Calculated properties

Task: estimate the PBE result for hafnium zirconium oxide (HfZr3O8) [Amm2].
Answer: unit-cell parameter a 3.612 angstrom, b 7.222 angstrom and lattice parameter c 10.54 angstrom

Task: estimate the MACE-MPA-0 (machine-learned potential) result for the (100) facet of MgSiO3 [C2/m] (d_slab = 15.5 Å).
Answer: γ_surf 0.86 J m⁻²

Task: estimate the LDA result for the (110) facet of B2 CoFe [Pm-3m] (d_slab = 12.1 Å).
Answer: D(E) averaged from about 0.2 eV below to about 0.2 eV above EF 0.777 states/eV per atom, spin polarization P close to the Fermi level -55.73 % and largest on-site spin moment 2.809 Bohr magnetons

Task: estimate the PBEsol result for the (010) facet of gallium aluminum arsenide (Ga3AlAs4) [Cm] (d_slab = 8.1 Å).
Answer: electron affinity χ 3.93 eV

Task: estimate the PBEsol result for the neutral silicon self-interstitial (Si_i) in β-Si3N4 [P6_3/m] (supercell of 28 atoms).
Answer: maximum displacement of a host atom from its unrelaxed position 0.073 angstrom

Q: What does PBE give for cobalt copper silicide (CoCuSi4) [R-3m]?
A: The lowest zone-center optical phonon frequency (negative if imaginary) is 92.80 1/cm.

Q: What does r2SCAN give for Co3Ir intermetallic [Pm-3m]?
A: The magnetic moment per atom is 1.60 μ_B/atom.

Q: What does vdW-DF-cx give for Sc2InGa2N5 [Cm]?
A: The theoretical E_gap is 1.66 eV.